DFT results

Q: What does r²SCAN+rVV10 give for MgHg10TcTe4S8 [P1]?
A: The density is 7.18 g/cm³, the energy above competing phases is 173 meV/atom, the cohesive energy is 2.32 eV/atom and the states at Fermi level is 0.02 per eV per atom.

Task: estimate the r²SCAN result for Lu6Y6Ni2CuGa3Ge6 [Pm].
Answer: volume 22 Å³ per atom

Q: What does r²SCAN give for Sc2Ta2AlC2Cl [P63/mmc]?
A: The shear modulus is 96 GPa and the Young's modulus is 236 GPa.

Q: What does r²SCAN give for Sr4GeP4 [P-43n]?
A: The shear modulus is 32 GPa and the Young's modulus is 80 GPa.

Q: What does r²SCAN give for the (001) surface of ScGe3Nb10S20 [C2/m]?
A: The surface energy is 0.1 J/m².

Task: estimate the r²SCAN result for Rb2Ba22Si8O39 [P4/m].
Answer: shear modulus 36 GPa and Young's modulus 94 GPa

Q: What does HSE give for Th2ZrN4 [Pbam]?
A: The computed band gap is 1.2 eV.

As measured, ZnB2O4 (phase not stated) has a density of 4.2 g/cm³ (single crystal).
Task: estimate the r²SCAN+rVV10 result for ZnB2O4 [R-3].
Answer: density 4.28 g/cm³, energy above competing phases 76 meV/atom and cohesive energy 5.98 eV/atom

Task: estimate the r²SCAN result for Ca4Ir2Si [P4/mmm].
Answer: magnetic moment 0.0 μB per atom

Q: What does r²SCAN give for Ti5Cu4 [I4/mmm]?
A: The volume is 14 Å³ per atom.

Task: estimate the HSE result for Nd2MgGeO6 [P21/c].
Answer: static dielectric constant 17

Task: estimate the r²SCAN result for Ni3GeSi5 [P3m1].
Answer: formation energy -0.3 eV per atom

Q: What does the study of doping limits (r²SCAN, against HSE06's band edges) give for MgZnSi2As4 [I-4]?
A: The n-type doping limit below the conduction-band bottom is 0.34 eV and the p-type doping limit above the valence-band top is 0.18 eV.

Q: What does r²SCAN give for the (121) surface of MnCo2B [Pnma]?
A: The work function is 4.8 eV.

Task: estimate the the study of doping limits (r²SCAN, against HSE06's band edges) result for Cu3Zn2TaO6 [C2/m].
Answer: n-type doping limit below the conduction-band bottom 1.73 eV

Q: What does r²SCAN give for TiSi2O6 [C2/m]?
A: The magnetic moment is 0.0 μB per atom.

Q: What does DFT-LDA give for Ru3Ga [C2/m]?
A: The magnetic moment is 0.0 μB per atom.

Q: What does r²SCAN give for LiLa4Cu3O4Se4 [P-42m]?
A: The bulk modulus is 78 GPa.

Task: estimate the r²SCAN result for MgBeSi2As4 [I-4].
Answer: computed band gap 1.5 eV

Q: What does r²SCAN give for the (012) surface of NbO(PO4) [P212121]?
A: The surface energy is 1.2 J/m².

Q: What does r²SCAN+rVV10 give for MoGaAl [Amm2]?
A: The shear modulus is 112 GPa and the Young's modulus is 273 GPa.

Task: estimate the HSE result for AlCrO3 [P63/mmc] (remark: the magnetic order is undecided).
Answer: largest atomic moment 2.53 μB, magnetisation 0.00 T and lead of parallel spins over the best other order -0.3 meV per magnetic atom

Task: estimate the r²SCAN result for the (11-22) surface of YGa2 [P6/mmm].
Answer: surface energy 1.2 J/m²

Q: What does r²SCAN+rVV10 give for K2Na2Bi2Si2O7(CO3)2 [C2]?
A: The computed band gap is 3.6 eV.